{"formula": "the reaction Rh(C2H4)2(acac)* → Rh(C2H4)2* + acac* on Rh(211)", "case": "acac: acetylacetonate", "xc": "harmonic transition-state theory on RPBE//rev-vdW-DF2", "log10(k1/s⁻¹), forward step, T = 200 °C": 12.6, "log10(k1/s⁻¹), forward step, T = 300 °C": 13.0, "log10(k1/s⁻¹), forward step, T = 400 °C": 13.1, "log10 of the reaction probability per gas-surface collision at 300 °C": -6.1}